Computed values

[r2SCAN on r2SCAN+rVV10 geometries] α-cristobalite SiO2 (101) with silanol number αOH = 4.9 nm⁻² (single silanols), O atom (in a molecule with no bond to the surface; bonded to H and C; accepting 2 H bonds from O, donating an H bond to O) of intact adsorbed iPrOH, surface concentration Γ = 0.61 nm⁻²: ground-state QTAIM charge of O = -1.23 e, q_Bader(O) with the core hole (hole charge included) = -0.76 e, adsorbate Bader electron gain in the core-hole state (overstates charge transfer) = 0.13